Calculated properties

Formula; System; Theory; Remark; Quadrupole coupling C_Q of ⁷¹Ga [MHz]; Field-gradient asymmetry η
InGaZnO4 in a low-density amorphous state at 4.75 g/cm³; "Ga atom (neighbours O at 1.83, 1.92, 1.92 and 2.06 Å; H at 1.71 Å; nearest metal Zn at 2.89 Å; 1.71 Å from the defect) at interstitial H (charge -1; as H on metal; nearest metals Ga at 1.7 Å, In at 2.0 Å, In at 2.4 Å, In at 3.2 Å and Ga at 3.4 Å)"; r2SCAN; "such values missed their lab check; a learned potential made the glass; usually not the lowest form at this charge"; 15.6; 0.82